Computed values

* KSr2Cr4P4 in No. 99: DFT-HSE06 theoretical band gap 0.0 eV
* α-Ta5Si3 in I4/mcm: DFT-r2SCAN net magnetic moment 0.0 μB per atom
* Sc15N17 in No. 107: r2SCAN+rVV10 density 4.15 g/cm³, energy above competing phases 178 meV/atom, cohesive energy 6.46 eV/atom
* Zr7VFeNi7As8 in Pm: DFT-PBEsol formation energy -0.9 eV per atom
* Nb2Mo3Ni7P11S2 in No. 156: DFT-r2SCAN formation energy -0.7 eV per atom
* CdInAlGeP4 in No. 82: DFT-HSE06 theoretical least direct gap 2.21 eV, theoretical band gap with spin-orbit coupling 2.20 eV, density 4.13 g/cm³, energy above competing phases 2 meV/atom
* SiS2 in No. 14: r2SCAN+rVV10 theoretical band gap 3.4 eV
* YPa3V4WSi3O28 in P1: r2SCAN+U formation energy -3.0 eV per atom
* Hg3AsSCl in No. 156: r2SCAN+rVV10 formation energy -0.3 eV per atom
* (011)-oriented beta-Al2TiO5 surface in No. 63: DFT-r2SCAN ionization potential 7.2 eV
* Hf2SnO5 in P21/c: DFT-r2SCAN shear modulus 57 GPa, Young's modulus 139 GPa
* La3Ga5O12 in P1: DFT-r2SCAN net magnetic moment 0.0 μB per atom
* Bi5Nb2O12 in C2/m: DFT-r2SCAN formation energy -1.8 eV per atom
* Bi2Pt3Te4 in No. 164: r2SCAN+D4 exfoliation energy 28.6 meV/Å², exfoliation energy without the dispersion term 9.6 meV/Å²
* MgZnO2 in I-42d: DFT-r2SCAN volume 12 Å³ per atom
* Y2ScSi2 in Pnma: DFT-r2SCAN bulk modulus 75 GPa
* (001)-oriented Zr8O3N2 surface in No. 12: DFT-r2SCAN work function 3.8 eV
* chalcopyrite CuGaTe2 in I-42d, (111) surface: r2SCAN+rVV10 (remark: may be polar) surface energy 0.6 J/m²
* TlPa3O8 in R-3m: DFT-PBEsol shear modulus 50 GPa, Young's modulus 131 GPa
* KNdTeSe in No. 160: DFT-HSE06 (remark: 4f levels left out) theoretical band gap 2.0 eV
* CoRu in No. 51: RPBE (remark: on (100)) double layer's capacitance in RPBE 17.4 μF/cm², potential of zero charge in RPBE 0.05 V
* Al2Se3 in Cmc21, (110) surface: DFT-r2SCAN surface energy 0.3 J/m²
* (001)-oriented NaCo8Al6Bi2 surface in No. 123: DFT-r2SCAN work function 3.1 eV
* Sm2MnRhO6 in No. 14: DFT-r2SCAN (remark: 4f levels left out) theoretical band gap 0.4 eV